crystal	case	method	remark	shortest S-Ti distance [Å]	shortest S-Si distance [Å]	Bader charge of the S solute [e]	expansion normal to the boundary, relative to the clean one [Å]
S substituted for Si at the (101) twin boundary in TiSi₂ (C54 structure)	2.49 solutes/nm², a < b < c setting	DFT-r2SCAN	the solute's site lies off the boundary plane	2.50	2.71	-1.16	0.09